DFT results

silicon substituted for hafnium at the head-to-tail 90° domain wall on the (011) plane of HfO2 (space group Pca2_1), a twin that exchanges b and c, by the operation (a,c,b), charge 0, defect at (0.5, 0.5, 0) of the non-polar parent's cell, one defect per 74 Å² of wall, wall moving with oxygen staying in its cation tetrahedron / r2SCAN on r2SCAN+rVV10 geometries (remark: not checked against measurements) / total barrier to moving the same area of domain wall with no defect present: 0.064 eV
H in place of O at the 180° domain wall on (010) in polar orthorhombic (Pca21) HfO2, with the tetragonal pattern kept and the polar layers in register, charge +1, defect at (0.25, 0.75, 0.25) of the non-polar parent's cell, 3-fold O site, one defect per 53 Å² of wall, wall moving with oxygen staying in its cation tetrahedron / r2SCAN on r2SCAN+rVV10 geometries (remark: not checked against measurements) / total barrier to moving the same area of domain wall with no defect present: 0.282 eV
Sr on the Hf sublattice at the 180° domain boundary on (010) in polar orthorhombic HfO2 (Pca2_1, No. 29), with the tetragonal pattern kept and the polar layers in register, charge -2, defect at (0, 0, 0) of the non-polar parent's cell, one defect per 53 Å² of wall, wall moving with oxygen staying in its cation tetrahedron / HSE06 on r2SCAN+rVV10 geometries (remark: not checked against measurements) / total barrier to moving the same area of domain wall with no defect present: 0.254 eV
Al in place of Hf paired with a vacancy of O at the 180° domain wall on (010) in polar orthorhombic (Pca21) HfO2, with the tetragonal pattern reversed and the polar layers in register, which is locally Pbca, charge +1, defect at (0, 0, 0) and (0.25, -0.25, -0.25) of the non-polar parent's cell, 3-fold O site, one defect per 53 Å² of wall, wall moving with oxygen crossing the cation plane / r2SCAN+rVV10 (remark: not checked against measurements) / total barrier to moving the same area of domain wall with no defect present: 0.826 eV
La on the Zr sublattice at the 180° domain boundary on (010) in polar orthorhombic ZrO2 (Pca2_1, No. 29), with the tetragonal pattern reversed and the polar layers in register, which is locally Pbca, charge -1, defect at (0, 0, 0) of the non-polar parent's cell, one defect per 54 Å² of wall, wall moving with oxygen crossing the cation plane / LDA on r2SCAN+rVV10 geometries (remark: not checked against measurements) / total barrier to moving the same area of domain wall with no defect present: 0.690 eV
Sn substituting for Ti at the 180° domain wall on (100) in tetragonal BaTiO3, with a and b clamped to SrTiO3, charge 0, defect at (0.5, 0.5, 0.5) of the non-polar parent's cell, one defect per 65 Å² of wall, wall moving held flat / r2SCAN+rVV10 (remark: not checked against measurements) / total barrier to moving the same area of domain wall with no defect present: 0.296 eV
a vacancy of O at the 180° domain wall on (100) in polar orthorhombic (Pca21) Hf0.5Zr0.5O2, with the tetragonal pattern kept and the polar layers in register, cations ordered in planes that alternate along c, charge +2, defect at (0.25, 0.25, 0.25) of the non-polar parent's cell, 4-fold O site, one defect per 51 Å² of wall, wall moving with oxygen staying in its cation tetrahedron / PBEsol on r2SCAN+rVV10 geometries (remark: not checked against measurements; depends on the cell's width) / total barrier to moving the same area of domain wall with no defect present: 0.294 eV
N substituting for O at the 180° domain wall on (100) in tetragonal PbTiO3, with a and b clamped to SrTiO3, charge -1, defect at (0, 0.5, 0.5) of the non-polar parent's cell, one defect per 65 Å² of wall, wall moving held flat / r2SCAN on r2SCAN+rVV10 geometries (remark: not checked against measurements) / total barrier to moving the same area of domain wall with no defect present: 0.331 eV
Mg on the Hf sublattice at the 180° domain boundary on (010) in polar orthorhombic HfO2 (Pca2_1, No. 29), with the tetragonal pattern reversed and the polar layers in register, which is locally Pbca, charge -2, defect at (0, 0, 0) of the non-polar parent's cell, one defect per 53 Å² of wall, wall moving with oxygen crossing the cation plane / LDA on r2SCAN+rVV10 geometries (remark: not checked against measurements) / total barrier to moving the same area of domain wall with no defect present: 0.840 eV
La in place of Hf paired with a vacancy of O at the 180° domain wall on (010) in polar orthorhombic (Pca21) HfO2, with the tetragonal pattern kept and the polar layers in register, charge +1, defect at (0, 0, 0) and (0.25, -0.25, 0.25) of the non-polar parent's cell, 3-fold O site, one defect per 53 Å² of wall, wall moving with oxygen staying in its cation tetrahedron / r2SCAN+rVV10 (remark: not checked against measurements) / total barrier to moving the same area of domain wall with no defect present: 0.264 eV
Si substituting for Ga at the 180° domain wall on (10-10) in wurtzite GaN, the zigzag inversion boundary IDB*, charge +1, one defect per 99 Å² of wall, wall moving held flat / PBEsol on r2SCAN+rVV10 geometries (remark: not checked against measurements) / total barrier to moving the same area of domain wall with no defect present: 3.305 eV
Al substituting for Hf paired with an O vacancy at the 180° domain wall on (100) in polar orthorhombic (Pca2₁) Hf0.5Zr0.5O2, with the tetragonal pattern reversed and the polar layers in register, cations ordered in planes that alternate along c, charge +1, defect at (0, 0, 0) and (0.25, -0.25, -0.25) of the non-polar parent's cell, 3-fold O site, one defect per 51 Å² of wall, wall moving with oxygen crossing the cation plane / HSE06 on r2SCAN+rVV10 geometries (remark: not checked against measurements) / total barrier to moving the same area of domain wall with no defect present: 0.106 eV
Y substituting for Hf paired with an O vacancy at the 180° domain wall on (010) in polar orthorhombic (Pca2₁) Hf0.5Zr0.5O2, with the tetragonal pattern reversed and the polar layers in register, which is locally Pbca, cations ordered in planes that alternate along c, charge +1, defect at (0, 0, 0) and (-0.25, -0.25, -0.25) of the non-polar parent's cell, 3-fold O site, one defect per 53 Å² of wall, wall moving with oxygen crossing the cation plane / HSE06 on r2SCAN+rVV10 geometries (remark: not checked against measurements) / total barrier to moving the same area of domain wall with no defect present: 0.849 eV
Mg in place of Al at the 180° domain wall on (21-30) in wurtzite AlN, an IDB* with a kink every 2½ cells, whose step moves those kinks, at +4% biaxial strain across the polar axis, charge -1, one defect per 83 Å² of wall / r2SCAN+rVV10 (remark: not checked against measurements) / total barrier to moving the same area of domain wall with no defect present: 0.665 eV
N substituting for O at the 180° domain wall on (100) in tetragonal BaTiO3, with a and b clamped to SrTiO3, charge -1, defect at (0.5, 0.5, 0) of the non-polar parent's cell, one defect per 65 Å² of wall, wall moving held flat / PBEsol on r2SCAN+rVV10 geometries (remark: not checked against measurements) / total barrier to moving the same area of domain wall with no defect present: 0.307 eV
Hf substituting for Al at the 180° domain wall on (10-10) in wurtzite AlN, the zigzag inversion boundary IDB*, at -2% biaxial strain across the polar axis, charge +1, one defect per 92 Å² of wall, wall moving held flat / r2SCAN+rVV10 (remark: not checked against measurements) / total barrier to moving the same area of domain wall with no defect present: 3.814 eV